First-principles data

Within r2SCAN, NiGa$_{2}$S$_{4}$ in No. 5 is found to have a conduction-band effective mass of 7.10 m_e.
Within r2SCAN+U, Li2Ni3GaO8 in C2/m is found to have a conduction-band effective mass of 0.96 m_e.
Within r2SCAN, Sr2(OH)2IBr in Cm is found to have a conduction-band effective mass of 0.37 m_e.
KPbVO4 in Pnma was studied in r2SCAN, where its conduction-band effective mass equals 4.70 m_e.
RhPS$_{4}$ in No. 2 was studied in r2SCAN+rVV10, where its conduction-band effective mass equals 1.20 m_e.
Within r2SCAN+rVV10, C$_{12}$H$_{15}$ClN$_{2}$OS in No. 2 is found to have a conduction-band effective mass of 15.00 m_e.
Cs$_{2}$YNpS$_{4}$ in No. 10 was studied in r2SCAN+rVV10, where its conduction-band effective mass equals 0.51 m_e.
Within r2SCAN, CaAlCmO$_{4}$ in No. 107 is found to have a conduction-band effective mass of 0.88 m_e.